Formula & Space group & Functional & Calculated blueshift of the absorption onset from the bandgap [eV] & Photon energy at which the direct absorption coefficient reaches 10 μm⁻¹ [eV] & α at 589 nm (direct transitions only) [per μm] & Maximum theoretical PV efficiency for a 0.5-micrometer-thick absorber (direct absorption only) [%] \\
\hline
TlLaSeS & R3m & r2SCAN+rVV10 shifted to the HSE06 gap & 0.63 & 3.50 & 0.00 & 3.6 \\
Cl8 Cr1 Na2 Tl1 & P2/m & r2SCAN+U+rVV10 shifted to the HSE06 gap & 0.41 & 3.88 & 0.00 & 5.8 \\
H8 Hf1 Yb2 & Imm2 & r2SCAN shifted to the HSE06 gap & 0.41 & 1.60 & 53 & 20.7 \\
K2 Np3 Rb1 S8 & Cm & r2SCAN+rVV10 shifted to the HSE06 gap & 0.06 & 1.67 & 11 & 30.9 \\
Rb2Ga3 & I4/mmm & r2SCAN shifted to the HSE06 gap & 0.36 & 1.25 & 59 & 11.6 \\
Ag1 Cl6 Np1 & C2/m & r2SCAN+rVV10 shifted to the HSE06 gap & 0.14 & 1.71 & 22 & 12.8 \\
Ge1 In1 Te3 & P-31m & r2SCAN+rVV10 shifted to the HSE06 gap & 0.51 & 1.84 & 22 & 19.6 \\
Cl5 Cu1 Mn1 Tl1 & C2/c & r2SCAN+U+rVV10 shifted to the HSE06 gap & 0.14 & 1.32 & 14 & 28.5 \\